Calculated properties

Crystal  Space group  Case  expt.  Functional  Remark  Result
In5Ga2AlN8  P3m1  -  -  DD-r²SCANH  -  calculated largest Eg near the Fermi energy 1.389 eV; calculated E_LUMO − E_HOMO 1.389 eV
Mo3S3Se2Te  P1  -  -  r²SCAN+D3(BJ)  -  calculated largest Eg near the Fermi energy 0.932 eV; calculated E_LUMO − E_HOMO 0.932 eV
Zn₅HgSe₃Te₃  P3m1  neutral Teᵢ, 36-atom host supercell  -  M08-SO  -  calculated largest Eg near the Fermi energy 3.261 eV; calculated E_LUMO − E_HOMO 3.261 eV
Ga₂MnS₂Se₂  P1  -  -  PBE0  -  calculated largest Eg near the Fermi energy 3.478 eV; calculated E_LUMO − E_HOMO 3.478 eV; maximum local spin moment 4.488 Bohr magnetons
Ca2NiWO6  P21/c  S substituting for O (site 3 of 3), 1 in 24  -  hybrid DFT (HSE06)  -  calculated largest Eg near the Fermi energy 3.208 eV; calculated E_LUMO − E_HOMO 3.208 eV; net spin magnetisation per cell 8 Bohr magnetons; maximum local spin moment 1.763 Bohr magnetons
ordered WS₀.₅Se₀.₅Te  P3m1  neutral V_Se, 24-atom host supercell  -  TPSSh  doubtful  calculated largest Eg near the Fermi energy 0.249 eV; calculated E_LUMO − E_HOMO 0.249 eV
CuLaBaS₃  Pnma  Cl_S (site 1 of 3), 1 out of 24  -  r²SCAN+D4  -  calculated largest Eg near the Fermi energy 1.261 eV; calculated E_LUMO − E_HOMO 0.000 eV
ordered Cs₀.₄Li₀.₆At  C2/m  Mn_Li (6-fold site), 1 out of 9  -  hybrid DFT (HSE06)  -  calculated largest Eg near the Fermi energy 2.329 eV; calculated E_LUMO − E_HOMO 0.865 eV; net spin magnetisation per cell 6 Bohr magnetons; maximum local spin moment 5.407 Bohr magnetons
GeHfO₃  R3m  -  -  DD-RSH-CAM  -  calculated largest Eg near the Fermi energy 5.503 eV; calculated E_LUMO − E_HOMO 5.503 eV
GaIn₆N₇  I4̄m2  Al_In (site 3 of 3), Al doping level: 8.33%  -  hybrid DFT (HSE06)  -  calculated largest Eg near the Fermi energy 0.987 eV; calculated E_LUMO − E_HOMO 0.987 eV
Cu₂CaO₄  Pmna  P_O (site 1 of 2), 1 out of 16  -  HSE12s  -  calculated largest Eg near the Fermi energy 2.509 eV; calculated E_LUMO − E_HOMO 2.509 eV; net spin magnetisation per cell 1 Bohr magnetons; maximum local spin moment 0.812 Bohr magnetons
fergusonite TaGdO₄  C2/c  Au_Ta, 1 out of 4  -  DFT (PBEsol)  -  calculated largest Eg near the Fermi energy 1.344 eV; calculated E_LUMO − E_HOMO 1.339 eV
CdO  Pmmn  -  CdO (Fm-3m): optical gap = 2.1 eV (mostly optical gaps, may exceed electronic gap)  evGW@r²SCAN  doubtful: the k-mesh, or the interpolation on it, may be too coarse  calculated largest Eg near the Fermi energy 0.416 eV; calculated E_LUMO − E_HOMO 0.416 eV
Ti₃Si₅C₈  Pm  -  -  revPBE0  -  calculated largest Eg near the Fermi energy 2.616 eV; calculated E_LUMO − E_HOMO 2.616 eV
Cu2ZnSiS4  Pmn21  Ca substituting for Cu, 1 in 8  undoped Cu2ZnSiS4 (orthorhombic, wurtzite-derived, Pmn21): band gap = 3.04 eV  hybrid DFT (HSE06)  -  calculated largest Eg near the Fermi energy 2.265 eV; calculated E_LUMO − E_HOMO 0.000 eV
stannite SnCdCu₂Te₄  -  S_Te, S doping level: 25%  -  revPBE0  doubtful  calculated largest Eg near the Fermi energy 1.350 eV
Ag₂SiS₃  Cmc2₁  Fe_Si, 1 out of 6  -  r²SCAN+rVV10  doubtful: the moment doesn't fit the electron count, so bands are partly filled on this k-mesh  calculated largest Eg near the Fermi energy 0.622 eV; calculated E_LUMO − E_HOMO 0.000 eV
alpha-TeO2  P41212  P substituting for O, 6.25% P  undoped TeO2 (α, P41212): optical gap = 3.75 eV  r²SCAN-L  -  calculated largest Eg near the Fermi energy 1.128 eV; calculated E_LUMO − E_HOMO 0.242 eV
Sr₃Fe₃Si₂NbO₁₄  P321  Ge_Si, 1 out of 6  -  hybrid DFT (HSE06)  not the ground state  calculated largest Eg near the Fermi energy 3.741 eV; calculated E_LUMO − E_HOMO 3.741 eV; net spin magnetisation per cell 45 Bohr magnetons; maximum local spin moment 4.017 Bohr magnetons
Zn$_{6}$CdS$_{7}$  R3m, No. 160  B-for-Zn substitution (site 2 of 6), 1 out of 18  -  hybrid DFT (HSE06)  -  calculated largest Eg near the Fermi energy 2.237 eV; calculated E_LUMO − E_HOMO 0.000 eV
Hf₃La₂O₉  I23  In_Hf, 1 out of 6  -  OFR2  -  calculated largest Eg near the Fermi energy 2.410 eV; calculated E_LUMO − E_HOMO 0.412 eV
NiSeO₄  Cmcm  S_Se, 1 out of 6  -  r²SCANh  -  calculated largest Eg near the Fermi energy 3.607 eV; calculated E_LUMO − E_HOMO 3.607 eV; net spin magnetisation per cell 12 Bohr magnetons; maximum local spin moment 1.755 Bohr magnetons
Sc4In2AlN7  Cm  -  -  HISS  -  calculated largest Eg near the Fermi energy 2.904 eV; calculated E_LUMO − E_HOMO 2.904 eV
2H-MoS₂  -  -  -  HSE06+D3(BJ)  -  calculated largest Eg near the Fermi energy 1.254 eV; calculated E_LUMO − E_HOMO 1.254 eV